B3Cr5 (I4/mcm) by r2SCAN meta-GGA -> enthalpy of formation -0.28 eV atom⁻¹; vs experimental value: formation enthalpy -248.9 kJ/mol (tetragonal, 298 K)
cubic spinel CdCr2O4 by LAK -> enthalpy of formation -2.25 eV atom⁻¹
η′-Cu6Sn5 by revPBE+D3 -> enthalpy of formation 0.03 eV atom⁻¹; vs experimental value: formation enthalpy -77.4 kJ/mol (η', 298 K)
CsO12Se2Ta3 (P-3m1) by BLYP -> enthalpy of formation -2.24 eV atom⁻¹
MnB4 (P21/c) by vdW-DF-cx -> enthalpy of formation -0.33 eV atom⁻¹
AlTi4N3 (P63/mmc) by MS2 -> enthalpy of formation -1.57 eV atom⁻¹
CsGdZnTe3 (Cmcm) by rVV10 -> enthalpy of formation -1.10 eV atom⁻¹
CRe2 (P6_3/mmc) by HSEsol -> enthalpy of formation -0.17 eV atom⁻¹